Relaxed structures from a DFT study of C on Si's site at the Si core of the basal 90° Shockley partial in SiC (P63mc)

They can include metastable forms and reference structures, such as a clean host or a free molecule. Learned potentials proposed many of the starting structures, and made any amorphous part.

The defect in the dipole's cell (C449Si447, charge +1, net moment 1 μB), relaxed in r2SCAN:
896
Lattice="19.5304 -20.1947 -1.4829 17.7455 20.1947 1.5496 0 0 12.3107" pbc="T T T"
C 7.014 -2.978 -0.084
Si 5.335 -2.251 -0.101
C 19.097 -17.966 -0.022
Si 20.897 -17.341 -0.027
C 15.685 -15.423 -0.001
C 20.978 -15.445 -0.006
Si 17.46 -14.797 0.001
Si 22.772 -14.821 -0.001
C 17.498 -12.903 0.018
C 22.813 -12.914 0.023
Si 15.735 -12.273 0.021
Si 21.041 -12.278 0.022
Si 26.387 -12.312 0.045
C 10.428 -10.417 0.029
C 15.737 -10.394 0.037
C 21.056 -10.379 0.038
Si 13.964 -9.779 0.037
Si 19.277 -9.749 0.04
Si 24.622 -9.738 0.046
C 8.65 -7.952 0.007
Si 10.423 -7.358 0.039
C 31.829 -5.328 0.04
Si 6.938 -4.851 -0.032
Si 28.2 -4.588 0.042
C 33.755 -2.818 0.01
C 22.678 -2.724 0.046
C 28.198 -2.611 0.017
Si 31.995 -2.161 0.005
C 26.4 -10.392 0.05
C 13.945 -7.9 0.052
C 19.263 -7.848 0.056
C 24.623 -7.816 0.057
C 29.983 -7.837 0.058
Si 15.701 -7.256 0.059
Si 21.036 -7.21 0.058
Si 26.407 -7.17 0.058
C 10.417 -5.509 0.061
C 15.653 -5.372 0.08
C 20.994 -5.309 0.071
C 26.397 -5.239 0.067
Si 12.144 -4.819 0.083
Si 17.4 -4.722 0.081
Si 22.767 -4.649 0.058
C 12.088 -2.934 0.129
C 17.286 -2.829 0.1
Si 15.486 -2.217 0.115
Si 20.824 -2.166 0.078
Si 26.259 -2.074 0.112
C 15.257 -0.332 0.142
C 20.621 -0.285 0.083
Si 18.782 0.335 0.098
Si 10.324 -2.408 0.155
C 25.857 -0.227 0.244
Si 13.426 0.279 0.192
C 9.899 -0.574 0.45
C 8.311 -0.557 1.1
C 4.439 -2.873 1.45
Si 7.893 -2.39 1.442
C 2.928 -0.314 1.419
C 29.649 -0.199 1.379
Si 4.757 0.296 1.369
C 4.933 2.187 1.433
Si 6.774 2.77 1.439
Si 18.239 -17.329 1.521
C 23.652 -15.466 1.534
C 18.322 -15.437 1.537
Si 14.828 -14.777 1.541
Si 20.106 -14.806 1.538
Si 7.769 -7.349 1.539
C 7.783 -5.494 1.522
C 31.013 -2.766 1.548
Si 2.716 -2.21 1.456
Si 34.681 -2.187 1.542
Si 29.229 -2.057 1.525
C 34.883 -0.291 1.517
Si 36.684 0.336 1.517
Si 31.432 0.383 1.472
C 31.587 2.274 1.528
Si 33.36 2.884 1.533
C 6.816 4.679 1.494
Si 10.433 10.431 1.546
C 15.804 12.31 1.533
C 21.102 12.287 1.535
Si 17.588 12.934 1.53
Si 22.874 12.891 1.536
Si 12.251 12.964 1.535
C 17.649 14.826 1.51
C 22.912 14.766 1.513
Si 14.113 15.479 1.513
Si 19.439 15.455 1.504
C 19.558 17.352 1.474
Si 17.815 17.998 1.479
C 14.853 -12.894 1.557
C 20.149 -12.905 1.557
C 25.486 -12.94 1.576
Si 13.089 -12.272 1.56
Si 18.382 -12.277 1.56
Si 23.711 -12.287 1.567
C 13.087 -10.407 1.574
C 18.391 -10.386 1.576
C 23.727 -10.378 1.581
Si 11.313 -9.808 1.571
Si 16.616 -9.76 1.579
Si 21.945 -9.743 1.581
Si 27.293 -9.744 1.591
C 11.305 -7.947 1.579
C 16.596 -7.87 1.595
C 21.936 -7.834 1.595
C 27.3 -7.811 1.596
Si 13.058 -7.299 1.594
Si 18.361 -7.233 1.598
Si 23.712 -7.19 1.596
Si 29.088 -7.176 1.591
C 13.025 -5.425 1.618
C 18.31 -5.344 1.614
C 23.675 -5.281 1.605
C 29.105 -5.24 1.583
Si 9.546 -4.918 1.602
Si 14.759 -4.751 1.624
Si 20.07 -4.697 1.613
Si 30.938 -4.668 1.572
Si 25.459 -4.634 1.617
C 19.961 -2.802 1.621
C 25.371 -2.732 1.644
Si 18.141 -2.194 1.633
Si 23.512 -2.127 1.624
C 17.936 -0.309 1.641
C 23.241 -0.25 1.628
Si 21.431 0.356 1.638
C 10.507 2.085 1.646
C 15.934 2.205 1.639
C 21.241 2.242 1.624
C 26.424 2.39 1.639
Si 12.299 2.77 1.643
Si 17.691 2.844 1.626
Si 22.974 2.89 1.627
Si 28.164 3.027 1.551
C 12.233 4.672 1.601
C 17.608 4.731 1.602
C 22.913 4.769 1.602
C 28.172 4.871 1.559
Si 8.623 5.288 1.56
Si 14.015 5.333 1.598
Si 19.37 5.375 1.598
Si 24.655 5.439 1.598
Si 29.945 5.453 1.555
C 8.633 7.22 1.554
C 13.99 7.239 1.576
C 19.336 7.264 1.578
C 24.639 7.304 1.581
C 29.951 7.319 1.569
Si 12.202 7.862 1.568
Si 17.555 7.885 1.575
Si 22.865 7.9 1.577
Si 28.177 7.922 1.572
C 12.209 9.774 1.551
C 17.551 9.774 1.556
C 22.855 9.77 1.562
Si 15.777 10.408 1.551
Si 21.088 10.402 1.555
Si 26.397 10.381 1.568
C 9.561 -3.087 1.665
C 14.659 -2.858 1.653
Si 12.872 -2.26 1.677
Si 16.11 0.313 1.666
C 12.579 -0.378 1.758
Si 10.705 0.186 1.89
Si 26.626 0.545 1.864
Si 7.492 0.209 2.748
C 5.619 -0.357 2.879
Si 28.828 0.544 2.854
Si 6.939 -4.851 3.046
C 7.014 -2.978 2.994
Si 5.336 -2.251 2.976
C 32.236 -0.266 3.026
Si 2.07 0.325 2.969
C 7.682 2.107 2.968
C 2.235 2.217 2.99
Si 4.051 2.83 2.981
Si 5.926 5.336 3.035
C 20.293 14.811 3.048
Si 22.074 15.425 3.043
Si 16.786 15.466 3.047
C 16.903 17.364 3.025
C 19.093 -17.967 3.058
Si 20.894 -17.341 3.052
C 15.678 -15.426 3.078
C 20.977 -15.446 3.073
Si 17.455 -14.799 3.079
Si 22.772 -14.821 3.077
C 17.495 -12.905 3.096
C 22.812 -12.914 3.101
Si 15.732 -12.276 3.1
Si 21.04 -12.279 3.1
Si 26.387 -12.31 3.122
C 10.427 -10.421 3.108
C 15.737 -10.396 3.115
C 21.055 -10.38 3.116
C 26.399 -10.389 3.127
Si 13.963 -9.781 3.117
Si 19.275 -9.752 3.119
Si 24.62 -9.737 3.123
C 8.65 -7.953 3.085
C 13.946 -7.901 3.131
C 19.258 -7.853 3.135
C 24.618 -7.813 3.135
C 29.978 -7.828 3.13
Si 10.423 -7.358 3.118
Si 15.702 -7.256 3.137
Si 21.03 -7.216 3.137
Si 26.404 -7.172 3.138
C 10.417 -5.509 3.139
C 31.822 -5.322 3.113
Si 28.189 -4.579 3.116
C 33.742 -2.814 3.084
C 28.177 -2.602 3.091
Si 31.976 -2.155 3.076
Si 34.034 0.349 3.052
C 34.198 2.24 3.071
C 28.996 2.391 3.072
Si 9.541 2.693 3.137
Si 30.76 2.941 3.07
C 9.524 4.627 3.117
C 14.931 4.712 3.142
C 20.267 4.747 3.139
C 25.537 4.835 3.138
C 30.804 4.813 3.089
Si 11.316 5.296 3.13
Si 16.702 5.358 3.136
Si 22.019 5.395 3.135
Si 27.294 5.468 3.105
C 11.308 7.22 3.108
C 16.669 7.255 3.116
C 21.991 7.275 3.118
C 27.291 7.325 3.11
Si 9.528 7.864 3.094
Si 14.882 7.874 3.112
Si 20.215 7.892 3.114
Si 25.517 7.916 3.117
C 9.537 9.787 3.083
C 14.884 9.772 3.093
C 20.207 9.773 3.097
C 25.51 9.774 3.108
Si 13.107 10.413 3.088
Si 18.438 10.408 3.092
Si 23.737 10.389 3.099
C 13.134 12.324 3.075
C 18.46 12.303 3.072
C 23.741 12.261 3.08
Si 14.926 12.942 3.07
Si 20.237 12.923 3.07
C 14.985 14.838 3.054
C 15.655 -5.371 3.158
C 20.981 -5.32 3.152
C 26.391 -5.248 3.15
Si 12.144 -4.819 3.16
Si 17.404 -4.721 3.158
Si 22.75 -4.671 3.153
C 12.088 -2.934 3.206
C 17.294 -2.827 3.176
C 22.639 -2.771 3.167
Si 10.324 -2.408 3.232
Si 15.49 -2.216 3.191
Si 20.806 -2.171 3.169
Si 26.235 -2.072 3.196
C 15.263 -0.331 3.216
C 20.58 -0.289 3.173
Si 18.77 0.332 3.18
Si 24.036 0.389 3.224
C 13.242 2.171 3.193
C 18.597 2.223 3.166
C 23.853 2.273 3.17
Si 15.013 2.82 3.174
Si 20.342 2.864 3.158
Si 25.557 2.978 3.169
Si 13.429 0.28 3.268
C 25.823 -0.216 3.359
C 9.899 -0.574 3.528
C 8.311 -0.557 4.177
C 29.596 -0.2 4.442
Si 4.758 0.296 4.447
C 4.44 -2.873 4.528
Si 7.893 -2.39 4.519
Si 2.716 -2.21 4.533
C 2.93 -0.315 4.497
Si 31.391 0.383 4.543
C 4.934 2.187 4.51
Si 6.774 2.77 4.516
C 18.002 19.895 4.539
Si 18.231 -17.332 4.599
C 23.652 -15.466 4.611
C 18.317 -15.44 4.615
Si 14.819 -14.783 4.62
Si 20.103 -14.808 4.616
C 14.849 -12.9 4.635
C 20.148 -12.907 4.635
Si 13.084 -12.281 4.64
Si 18.38 -12.279 4.638
Si 23.711 -12.288 4.644
Si 11.312 -9.811 4.65
Si 7.77 -7.35 4.617
C 7.784 -5.495 4.599
Si 30.933 -4.667 4.647
C 31.001 -2.765 4.622
Si 34.672 -2.186 4.617
Si 29.212 -2.061 4.597
C 34.863 -0.29 4.6
Si 36.675 0.336 4.597
C 31.569 2.269 4.605
Si 33.348 2.88 4.61
Si 28.151 3.015 4.625
C 6.816 4.679 4.572
C 28.167 4.86 4.635
Si 8.623 5.288 4.637
Si 29.939 5.445 4.631
C 8.633 7.22 4.631
C 29.949 7.313 4.646
Si 12.202 7.863 4.645
C 12.207 9.776 4.628
C 17.551 9.774 4.634
C 22.856 9.769 4.64
Si 10.431 10.435 4.621
Si 15.777 10.408 4.629
Si 21.088 10.402 4.633
Si 26.397 10.379 4.647
C 15.805 12.31 4.611
C 21.102 12.287 4.613
Si 17.588 12.934 4.608
Si 22.874 12.89 4.614
Si 12.249 12.969 4.609
C 17.65 14.826 4.589
C 22.912 14.766 4.591
Si 14.108 15.482 4.588
Si 19.44 15.455 4.582
C 19.558 17.353 4.553
Si 17.815 17.998 4.558
C 25.486 -12.94 4.654
C 13.086 -10.413 4.652
C 18.391 -10.388 4.655
C 23.727 -10.379 4.659
Si 16.615 -9.763 4.657
Si 21.945 -9.743 4.659
Si 27.292 -9.745 4.67
C 11.305 -7.949 4.657
C 16.595 -7.871 4.674
C 21.934 -7.836 4.674
C 27.299 -7.813 4.676
Si 13.058 -7.299 4.671
Si 18.36 -7.234 4.677
Si 23.711 -7.193 4.679
Si 29.086 -7.177 4.666
C 13.025 -5.425 4.695
C 18.308 -5.344 4.695
C 23.672 -5.285 4.696
C 29.101 -5.24 4.656
Si 9.546 -4.918 4.679
Si 14.759 -4.751 4.701
Si 20.068 -4.699 4.696
Si 25.454 -4.639 4.699
C 9.561 -3.087 4.742
C 14.659 -2.857 4.729
C 19.956 -2.803 4.714
C 25.357 -2.737 4.732
Si 18.137 -2.193 4.718
Si 23.493 -2.136 4.722
C 17.927 -0.309 4.726
Si 16.106 0.313 4.746
Si 21.392 0.357 4.72
C 10.507 2.085 4.724
C 15.932 2.205 4.717
C 21.229 2.244 4.701
C 26.406 2.393 4.717
Si 12.3 2.769 4.72
Si 17.689 2.845 4.702
Si 22.96 2.897 4.692
C 12.233 4.672 4.678
C 17.608 4.732 4.679
C 22.908 4.773 4.677
Si 14.015 5.333 4.675
Si 19.368 5.376 4.673
Si 24.652 5.438 4.672
C 13.99 7.24 4.653
C 19.336 7.265 4.656
C 24.639 7.303 4.659
Si 17.554 7.885 4.652
Si 22.865 7.9 4.656
Si 28.176 7.917 4.651
Si 12.872 -2.26 4.753
C 12.581 -0.377 4.834
C 23.182 -0.26 4.758
Si 10.705 0.186 4.966
Si 26.577 0.552 4.959
Si 7.492 0.209 5.826
Si 28.766 0.526 5.931
C 5.62 -0.357 5.956
Si 2.071 0.324 6.045
C 7.682 2.107 6.045
C 19.093 -17.968 6.132
Si 20.894 -17.342 6.128
C 20.977 -15.447 6.15
Si 6.939 -4.851 6.123
C 7.014 -2.978 6.071
Si 5.336 -2.251 6.054
Si 31.967 -2.159 6.149
C 32.181 -0.266 6.113
Si 34.007 0.348 6.134
C 2.235 2.217 6.067
C 34.184 2.237 6.15
C 28.975 2.368 6.149
Si 4.051 2.83 6.058
Si 30.74 2.93 6.148
Si 5.926 5.336 6.112
C 13.133 12.325 6.149
C 18.461 12.302 6.15
Si 14.925 12.944 6.146
Si 20.237 12.922 6.148
C 14.983 14.841 6.129
C 20.293 14.81 6.126
Si 22.074 15.425 6.121
Si 16.784 15.467 6.123
C 16.897 17.366 6.101
C 15.671 -15.433 6.156
Si 17.451 -14.803 6.157
Si 22.772 -14.822 6.154
C 17.493 -12.908 6.174
C 22.812 -12.914 6.178
Si 15.729 -12.28 6.177
Si 21.04 -12.279 6.178
Si 26.387 -12.312 6.2
C 10.426 -10.426 6.186
C 15.735 -10.399 6.192
C 21.055 -10.38 6.195
C 26.399 -10.392 6.204
Si 13.963 -9.782 6.193
Si 19.276 -9.751 6.196
Si 24.621 -9.74 6.201
C 8.651 -7.955 6.162
C 13.946 -7.902 6.208
C 19.261 -7.85 6.213
C 24.621 -7.818 6.213
C 29.982 -7.837 6.201
Si 10.423 -7.358 6.195
Si 15.701 -7.257 6.215
Si 21.034 -7.213 6.216
Si 26.405 -7.174 6.219
C 10.417 -5.509 6.217
C 15.653 -5.372 6.236
C 20.989 -5.312 6.234
C 31.823 -5.323 6.185
C 26.391 -5.244 6.233
Si 12.144 -4.819 6.238
Si 17.4 -4.721 6.237
Si 22.76 -4.657 6.25
Si 28.189 -4.591 6.194
C 33.736 -2.81 6.158
C 28.171 -2.612 6.169
C 18.589 2.224 6.245
C 23.83 2.286 6.24
Si 9.541 2.693 6.215
Si 20.331 2.869 6.232
Si 25.534 2.984 6.234
C 9.524 4.627 6.194
C 14.931 4.712 6.22
C 20.263 4.749 6.217
C 25.529 4.831 6.219
C 30.793 4.802 6.168
Si 11.316 5.296 6.207
Si 16.701 5.359 6.214
Si 22.016 5.391 6.213
Si 27.291 5.449 6.186
C 11.308 7.219 6.186
C 16.669 7.256 6.194
C 21.991 7.272 6.198
C 27.29 7.311 6.19
Si 9.528 7.864 6.17
Si 14.882 7.874 6.189
Si 20.214 7.891 6.193
Si 25.517 7.909 6.196
C 9.536 9.787 6.159
C 14.883 9.772 6.17
C 20.207 9.772 6.175
C 25.511 9.768 6.187
Si 13.107 10.414 6.164
Si 18.438 10.408 6.169
Si 23.738 10.387 6.177
C 23.742 12.259 6.158
C 12.089 -2.934 6.283
C 17.286 -2.828 6.255
C 22.657 -2.737 6.289
Si 10.324 -2.408 6.309
Si 15.486 -2.216 6.27
Si 20.806 -2.167 6.262
Si 26.224 -2.085 6.275
C 15.257 -0.331 6.295
C 20.576 -0.286 6.269
Si 13.427 0.28 6.346
Si 18.759 0.335 6.267
Si 23.95 0.41 6.315
C 13.241 2.171 6.271
Si 15.012 2.821 6.252
C 25.72 -0.234 6.426
C 9.899 -0.574 6.605
C 8.311 -0.557 7.255
Si 4.758 0.296 7.524
C 4.439 -2.873 7.605
Si 7.894 -2.39 7.596
Si 2.716 -2.211 7.61
C 2.93 -0.315 7.573
C 29.45 -0.206 7.574
Si 31.336 0.383 7.64
C 4.934 2.187 7.588
Si 6.774 2.77 7.594
C 6.816 4.679 7.649
C 19.557 17.352 7.629
Si 17.813 17.998 7.634
C 18.003 19.894 7.613
Si 18.235 -17.332 7.673
C 23.652 -15.466 7.688
C 18.319 -15.44 7.691
Si 14.813 -14.793 7.698
Si 20.104 -14.808 7.692
C 14.845 -12.906 7.713
C 20.148 -12.907 7.712
C 25.486 -12.941 7.731
Si 13.083 -12.281 7.714
Si 18.38 -12.278 7.714
Si 23.711 -12.289 7.722
C 13.086 -10.413 7.727
C 18.391 -10.387 7.731
C 23.728 -10.38 7.736
Si 11.313 -9.811 7.725
Si 16.615 -9.762 7.733
Si 21.947 -9.742 7.736
Si 27.294 -9.749 7.746
C 11.305 -7.949 7.734
Si 7.77 -7.35 7.694
Si 13.057 -7.299 7.748
Si 29.093 -7.192 7.737
C 7.784 -5.495 7.677
C 29.116 -5.27 7.721
Si 30.939 -4.675 7.721
C 31.011 -2.766 7.693
Si 34.672 -2.187 7.692
Si 29.219 -2.102 7.68
C 34.869 -0.292 7.665
Si 36.677 0.335 7.668
C 31.546 2.263 7.686
Si 28.135 2.949 7.717
Si 33.336 2.874 7.69
C 28.15 4.81 7.721
Si 8.623 5.288 7.715
Si 29.925 5.423 7.713
C 8.634 7.22 7.709
C 13.99 7.239 7.731
C 19.335 7.265 7.734
C 24.637 7.293 7.739
C 29.94 7.297 7.726
Si 12.202 7.862 7.723
Si 17.553 7.885 7.73
Si 22.864 7.898 7.734
Si 28.172 7.91 7.729
C 12.209 9.774 7.705
C 17.55 9.775 7.711
C 22.856 9.767 7.718
Si 10.433 10.431 7.696
Si 15.777 10.409 7.706
Si 21.089 10.401 7.711
Si 26.397 10.377 7.724
C 15.804 12.31 7.688
C 21.103 12.286 7.69
Si 17.588 12.934 7.685
Si 22.874 12.89 7.692
Si 12.249 12.967 7.684
C 17.649 14.827 7.665
C 22.912 14.765 7.668
Si 14.106 15.483 7.663
Si 19.439 15.455 7.659
C 16.595 -7.871 7.75
C 21.94 -7.832 7.752
C 27.303 -7.821 7.751
Si 18.359 -7.235 7.754
Si 23.72 -7.192 7.755
C 13.025 -5.425 7.772
C 18.306 -5.345 7.772
C 23.692 -5.281 7.775
Si 9.546 -4.918 7.757
Si 14.758 -4.751 7.779
Si 20.064 -4.7 7.775
Si 25.477 -4.623 7.795
C 9.561 -3.087 7.82
C 14.657 -2.857 7.808
C 19.943 -2.806 7.792
Si 12.871 -2.26 7.831
Si 18.129 -2.194 7.796
C 17.917 -0.309 7.808
Si 16.101 0.313 7.826
Si 21.37 0.375 7.821
C 10.507 2.085 7.801
C 15.93 2.205 7.796
C 21.211 2.251 7.779
C 26.364 2.343 7.794
Si 12.299 2.77 7.798
Si 17.687 2.846 7.782
Si 22.942 2.89 7.77
C 12.233 4.672 7.756
C 17.607 4.732 7.758
C 22.906 4.763 7.763
Si 14.015 5.333 7.753
Si 19.366 5.377 7.752
Si 24.647 5.427 7.756
C 25.423 -2.689 7.859
Si 23.53 -2.084 7.853
C 12.579 -0.377 7.913
C 23.224 -0.146 7.988
Si 10.704 0.186 8.044
Si 26.134 0.559 8.019
Si 7.492 0.209 8.903
C 5.62 -0.357 9.034
C 7.014 -2.978 9.149
Si 5.336 -2.251 9.131
Si 2.071 0.324 9.121
C 7.682 2.107 9.123
C 2.235 2.217 9.143
Si 4.051 2.83 9.135
C 19.096 -17.967 9.209
Si 20.896 -17.341 9.204
C 15.679 -15.428 9.232
C 20.978 -15.446 9.227
Si 17.456 -14.799 9.232
Si 22.772 -14.821 9.231
C 8.65 -7.954 9.239
Si 6.939 -4.851 9.201
C 33.743 -2.814 9.237
Si 31.978 -2.163 9.229
C 32.214 -0.271 9.166
Si 34.024 0.346 9.196
Si 28.771 0.417 9.189
C 34.19 2.236 9.221
Si 30.723 2.901 9.237
C 30.781 4.782 9.249
Si 5.926 5.336 9.19
Si 9.529 7.863 9.248
C 9.539 9.786 9.236
C 14.883 9.772 9.248
Si 13.107 10.413 9.241
Si 18.438 10.408 9.247
C 13.132 12.324 9.225
C 18.46 12.302 9.227
C 23.742 12.259 9.236
Si 14.924 12.943 9.223
Si 20.237 12.922 9.225
C 14.982 14.841 9.205
C 20.293 14.81 9.203
Si 22.074 15.425 9.198
Si 16.784 15.467 9.2
C 16.897 17.365 9.177
C 17.495 -12.905 9.25
C 22.813 -12.914 9.255
Si 15.732 -12.277 9.252
Si 21.041 -12.278 9.255
Si 26.388 -12.312 9.278
C 10.426 -10.423 9.259
C 15.736 -10.397 9.267
C 21.056 -10.379 9.272
C 26.401 -10.393 9.283
Si 13.963 -9.781 9.269
Si 19.276 -9.751 9.273
Si 24.623 -9.74 9.279
C 13.945 -7.902 9.285
C 19.26 -7.852 9.29
C 24.626 -7.819 9.29
C 29.981 -7.836 9.284
Si 10.423 -7.358 9.272
Si 15.701 -7.257 9.292
Si 21.033 -7.215 9.293
Si 26.412 -7.181 9.294
C 10.417 -5.509 9.294
C 15.652 -5.372 9.313
C 20.985 -5.319 9.308
C 26.419 -5.259 9.306
C 31.825 -5.326 9.264
Si 12.143 -4.819 9.315
Si 17.399 -4.722 9.315
Si 22.756 -4.67 9.311
Si 28.242 -4.644 9.276
C 17.284 -2.829 9.334
C 22.637 -2.775 9.329
C 28.304 -2.738 9.258
Si 15.484 -2.216 9.349
Si 20.799 -2.173 9.33
Si 26.504 -2.105 9.349
C 20.561 -0.291 9.345
Si 18.753 0.334 9.346
C 23.707 0.578 9.287
C 23.776 2.134 9.312
C 13.241 2.171 9.349
C 18.591 2.224 9.325
C 28.938 2.297 9.253
Si 9.541 2.693 9.293
Si 15.012 2.821 9.331
Si 20.331 2.875 9.318
C 9.524 4.627 9.272
C 14.93 4.712 9.298
C 20.262 4.752 9.297
C 25.511 4.789 9.299
Si 11.316 5.296 9.285
Si 16.701 5.359 9.293
Si 22.015 5.392 9.295
Si 27.28 5.437 9.263
C 11.309 7.219 9.264
C 16.668 7.256 9.272
C 21.99 7.272 9.275
C 27.282 7.302 9.264
Si 14.882 7.874 9.267
Si 20.214 7.891 9.271
Si 25.514 7.909 9.272
C 20.207 9.772 9.253
C 25.51 9.768 9.264
Si 23.738 10.388 9.254
C 12.088 -2.934 9.361
Si 10.324 -2.407 9.387
C 15.256 -0.331 9.375
C 26.916 -0.225 9.446
Si 13.425 0.28 9.425
Si 25.516 2.924 9.358
C 9.899 -0.574 9.683
C 8.31 -0.557 10.333
Si 4.758 0.296 10.601
C 4.439 -2.873 10.682
Si 7.893 -2.39 10.674
Si 2.716 -2.21 10.688
C 2.929 -0.315 10.651
C 34.874 -0.292 10.739
C 29.673 -0.239 10.662
C 23.36 -0.141 10.656
Si 36.68 0.335 10.744
Si 31.435 0.371 10.721
C 4.934 2.187 10.665
Si 6.774 2.77 10.672
C 6.816 4.679 10.727
C 17.649 14.826 10.743
C 22.912 14.766 10.746
Si 14.109 15.481 10.742
Si 19.439 15.455 10.737
C 19.557 17.352 10.706
Si 17.814 17.998 10.71
C 18.003 19.894 10.687
Si 18.241 -17.329 10.752
C 23.652 -15.466 10.766
C 18.322 -15.437 10.768
Si 14.831 -14.772 10.775
Si 20.106 -14.806 10.77
C 14.855 -12.892 10.79
C 20.149 -12.905 10.79
C 25.486 -12.941 10.809
Si 13.089 -12.274 10.792
Si 18.382 -12.277 10.792
Si 23.712 -12.288 10.8
C 13.087 -10.408 10.805
C 18.391 -10.386 10.809
C 23.728 -10.379 10.814
Si 11.313 -9.809 10.802
Si 16.615 -9.762 10.811
Si 21.948 -9.741 10.814
Si 27.294 -9.748 10.826
C 11.305 -7.948 10.811
C 16.595 -7.871 10.828
C 21.941 -7.831 10.828
C 27.305 -7.82 10.832
Si 7.769 -7.349 10.772
Si 13.057 -7.299 10.826
Si 18.36 -7.234 10.831
Si 23.722 -7.19 10.83
Si 29.095 -7.192 10.831
C 7.783 -5.494 10.754
C 18.307 -5.345 10.849
C 23.697 -5.278 10.838
C 29.123 -5.271 10.828
Si 9.546 -4.917 10.834
Si 20.065 -4.699 10.849
Si 30.951 -4.684 10.81
Si 25.483 -4.616 10.834
C 31.043 -2.786 10.791
C 25.439 -2.678 10.831
Si 34.677 -2.187 10.771
Si 23.566 -2.077 10.792
Si 29.273 -2.104 10.781
Si 21.435 0.376 10.841
C 31.575 2.263 10.763
Si 33.352 2.879 10.764
Si 28.15 3.012 10.8
C 12.233 4.672 10.833
C 17.607 4.732 10.836
C 22.913 4.756 10.828
C 28.165 4.855 10.793
Si 8.623 5.288 10.793
Si 14.015 5.333 10.831
Si 19.367 5.377 10.833
Si 24.651 5.429 10.835
Si 29.937 5.443 10.79
C 8.634 7.22 10.787
C 13.99 7.24 10.809
C 19.335 7.265 10.813
C 24.638 7.296 10.813
C 29.946 7.311 10.802
Si 12.202 7.862 10.801
Si 17.554 7.885 10.808
Si 22.865 7.899 10.811
Si 28.173 7.913 10.802
C 12.209 9.774 10.783
C 17.55 9.775 10.789
C 22.856 9.768 10.795
Si 10.433 10.431 10.776
Si 15.776 10.409 10.784
Si 21.089 10.401 10.788
Si 26.397 10.379 10.801
C 15.803 12.31 10.765
C 21.102 12.286 10.768
Si 17.587 12.934 10.762
Si 22.874 12.89 10.769
Si 12.25 12.965 10.762
C 13.025 -5.425 10.85
Si 14.758 -4.751 10.857
C 9.561 -3.087 10.898
C 14.657 -2.858 10.886
C 19.946 -2.806 10.865
Si 12.871 -2.26 10.909
Si 18.131 -2.195 10.873
C 17.92 -0.31 10.886
Si 16.102 0.313 10.905
C 10.507 2.085 10.879
C 15.932 2.205 10.874
C 21.225 2.248 10.857
C 26.408 2.369 10.887
Si 12.299 2.77 10.876
Si 17.689 2.846 10.862
Si 22.956 2.878 10.866
C 12.578 -0.377 10.991
Si 10.704 0.186 11.122
Si 26.764 0.568 11.166
Si 7.491 0.209 11.981
C 5.619 -0.357 12.112
Si 28.89 0.563 12.146
Si 2.071 0.325 12.199
C 7.682 2.107 12.201
C 2.235 2.217 12.221
Si 4.051 2.83 12.213
C 32.26 -0.272 12.26
Si 34.047 0.347 12.284
C 34.2 2.239 12.3
C 29.024 2.414 12.316
Si 30.775 2.954 12.31
C 9.524 4.627 12.35
C 30.812 4.822 12.323
Si 5.926 5.336 12.267
Si 27.294 5.468 12.34
C 11.309 7.219 12.342
C 16.668 7.256 12.35
C 27.29 7.324 12.342
Si 9.529 7.864 12.327
Si 14.882 7.874 12.345
Si 20.216 7.89 12.348
Si 25.516 7.914 12.349
C 9.539 9.786 12.316
C 14.883 9.772 12.326
C 20.208 9.771 12.33
C 25.51 9.772 12.34
Si 13.107 10.413 12.32
Si 18.438 10.408 12.325
Si 23.738 10.389 12.332
C 13.132 12.324 12.305
C 18.46 12.302 12.305
C 23.741 12.261 12.313
Si 14.925 12.943 12.302
Si 20.237 12.922 12.303
C 14.983 14.839 12.284
C 20.293 14.811 12.28
Si 22.074 15.425 12.276
Si 16.785 15.466 12.279
C 16.901 17.364 12.255
Si 24.08 0.413 12.383
C 13.241 2.171 12.427
C 18.598 2.223 12.401
C 23.857 2.284 12.401
Si 9.541 2.693 12.37
Si 15.012 2.821 12.409
Si 20.341 2.865 12.399
Si 25.558 2.982 12.416
C 14.93 4.712 12.376
C 20.267 4.746 12.373
C 25.538 4.835 12.374
Si 11.316 5.296 12.363
Si 16.701 5.359 12.371
Si 22.021 5.386 12.371
C 21.993 7.269 12.35
C 18.003 19.895 13.766
